According to PBE0-D3(BJ) on r2SCAN+rVV10 geometries, the reaction Si-O + H2S → Si-SH + H-O of one molecule with one Si-O bond in HfSiO4 (amorphous) (at a representative 1.66 Å Si–O bond, with the attacked Si coordinated by 4 O, and the leaving O by 1 Si and 2 Hf at 100° and 101° to that bond) (remark: a learned potential made the glass; leaves out any barrier to the bond's final parting; a higher saddle may lie on the way) has a calculated band gap Eg at Γ for the transition structure of 5.27 eV.
According to PBE0-D3(BJ) on r2SCAN+rVV10 geometries, the reaction Ge-Se + NH3 → Ge-NH2 + H-Se of one molecule with one Ge-Se bond in GeSe2 (amorphous) (attack on Ge bonded to 4 Se, cleaving one typical 2.4 Å bond to Se that bridges 2 Ge at 101°) (remark: a learned potential made the glass) has a calculated Γ-point band gap of the cell before the molecule is introduced of 2.25 eV, a calculated Γ-point band gap of the supercell in the pre-reaction complex of 2.11 eV and a calculated band gap Eg of the simulation cell (Γ point, product) of 2.28 eV.
At the PBE0-D3(BJ) on r2SCAN+rVV10 geometries level, the reaction Si-O + CH3OH → Si-OCH3 + H-O of one molecule with one Si-O bond in amorphous Zn2SiO4 (at one 1.62 Å bond picked as typical, with the attacked Si bonded to 4 O, and the leaving O to 1 Si and 2 Zn at angles of 120° and 141° to the bond) (remark: a learned potential made the glass) shows a calculated Γ-point band gap of the cell before the molecule is introduced of 4.85 eV, a calculated Γ-point band gap of the supercell in the pre-reaction complex of 4.79 eV and a calculated band gap Eg of the simulation cell (Γ point, product) of 5.04 eV.
At the r2SCAN+rVV10 level, the reaction C=C + HBr → C(Br)-CH of one molecule with one C=C bond in amorphous C96H54 (a-C:H, [H] = 36 at.%) (at one 1.34 Å bond picked as typical, with the attacked C bonded to 1 H and 2 C, and the double bond's other C to 3 C at angles of 113° and 127° to the bond) (remark: the glass is a bond-switching model; the highest of 2 saddles) shows a calculated band gap Eg at Γ for the transition structure of 1.20 eV.
According to r2SCAN+rVV10, the reaction Ge-Ge + H2O → Ge-OH + H-Ge of one molecule with one Ge-Ge bond in GeSe (amorphous) (single reaction site chosen for low ETS, 2.65 Å bond, first shell of attacked Ge: 2 Se and 2 Ge, of leaving Ge: 2 Se and 2 Ge, θ at the leaving atom = 99°, 108° and 140° relative to the bond) (remark: a learned potential made the glass; the highest of 2 saddles) has a calculated band gap Eg at Γ for the transition structure of 0.94 eV.
According to PBE0-D3(BJ) on r2SCAN+rVV10 geometries, the reaction Ga-O + H2 → Ga-H + H-O of one molecule with one Ga-O bond in Ga2O3 (amorphous) (at one 1.78 Å bond selected for low transition-state and product energies, attacked Ga coordinated by 4 O, leaving O by 2 Ga, Ga–O–Ga angle 140°) (remark: a learned potential made the glass; reducing the cations instead may be far more favourable; the attacked bond doesn't fully break) has a calculated band gap Eg at Γ for the transition structure of 4.35 eV and a calculated band gap Eg of the simulation cell (Γ point, product) of 4.64 eV.
At the PBE0-D3(BJ) on r2SCAN+rVV10 geometries level, the reaction Ga-O + HCl → Ga-Cl + H-O of one molecule with one Ga-O bond in InGaZnO4 (amorphous) (at a representative 1.84 Å Ga–O bond, with the attacked Ga coordinated by 4 O, and the leaving O by 2 Ga and 1 Zn at 115° and 122° to that bond) (remark: a learned potential made the glass; the molecule falls apart with no barrier; the attacked bond doesn't fully break) shows a calculated band gap Eg of the simulation cell (Γ point, product) of 3.38 eV.
At the PBE0-D3(BJ) on r2SCAN+rVV10 geometries level, the reaction Al-O + HF → Al-F + H-O of one molecule with one Al-O bond in MgAl2O4 (amorphous) (one scissile bond (1.76 Å, chosen for a low TS), attacked Al center bound to 4 O, leaving-group O to 2 Al and 1 Mg at 109° and 151° to the scissile bond) (remark: a learned potential made the glass; the attacked bond doesn't fully break; a higher saddle may lie on the way) shows a calculated band gap Eg at Γ for the transition structure of 6.10 eV.
According to PBE0-D3(BJ) on r2SCAN+rVV10 geometries, the reaction La-O + H2 → La-H + H-O of one molecule with one La-O bond in LaAlO3 (amorphous) (for one 2.79 Å bond chosen for a low-energy transition state, attacked La bonded to 6 O, leaving O bonded to 4 La at 87°, 127° and 130° to that bond) (remark: a learned potential made the glass) has a calculated Γ-point band gap of the cell before the molecule is introduced of 6.04 eV and a calculated Γ-point band gap of the supercell in the pre-reaction complex of 6.10 eV.
At the PBE0-D3(BJ) on r2SCAN+rVV10 geometries level, the reaction Si-O + H2 → Si-H + H-O of one molecule with one Si-O bond in Al2SiO5 (amorphous) (at a representative 1.64 Å Si–O bond, with the attacked Si coordinated by 4 O, and the leaving O by 1 Si and 2 Al at 128° and 132° to that bond) (remark: a learned potential made the glass) shows a calculated Γ-point band gap of the cell before the molecule is introduced of 6.51 eV, a calculated Γ-point band gap of the supercell in the pre-reaction complex of 6.62 eV, a calculated band gap Eg at Γ for the transition structure of 6.61 eV and a calculated band gap Eg of the simulation cell (Γ point, product) of 6.64 eV.
At the PBE0-D3(BJ) on r2SCAN+rVV10 geometries level, the reaction Si-O + H2S → Si-SH + H-O of one molecule with one Si-O bond in fluorinated silica glass (SiOF) at 7 at.% F (simulated as Si36F8O68) (at one 1.59 Å bond picked as typical, with the attacked Si bonded to 1 F and 3 O, and the leaving O to 2 Si at an angle of 153° to the bond) (remark: the glass is a bond-switching model; the attacked bond doesn't fully break) shows a calculated band gap Eg at Γ for the transition structure of 6.50 eV and a calculated band gap Eg of the simulation cell (Γ point, product) of 6.54 eV.
According to PBE0-D3(BJ) on r2SCAN+rVV10 geometries, the reaction Sr-O + HF → Sr-F + H-O of one molecule with one Sr-O bond in SrTiO3 (amorphous) (at a representative 2.59 Å Sr–O bond, with the attacked Sr coordinated by 7 O, and the leaving O by 1 Ti and 3 Sr at 106°, 110° and 118° to that bond) (remark: a learned potential made the glass; the molecule falls apart with no barrier; the attacked bond doesn't fully break) has a calculated band gap Eg of the simulation cell (Γ point, product) of 5.38 eV.
At the r2SCAN+rVV10 level, the reaction Ge-S + H2S → Ge-SH + H-S of one molecule with one Ge-S bond in GeS2 (amorphous) (local geometry of one site selected for a low transition state: Ge–S 2.15 Å, Ge–S–Ge 105°, 3 S nearest neighbours at the attacked Ge, 2 Ge at the leaving S) (remark: a learned potential made the glass) shows a calculated Γ-point band gap of the cell before the molecule is introduced of 1.50 eV and a calculated Γ-point band gap of the supercell in the pre-reaction complex of 1.75 eV.